Computed values

Q: What does B3LYP+SOC give for a neutral Hg-on-Se antisite (Hg_Se) (site 2 of 3) in monoclinic Hg2Zn3Se5 in Cm, #8 (30 atoms/cell)?
A: The calculated widest gap near the Fermi level is 1.325 eV and the calculated gap between filled and empty levels is 1.325 eV.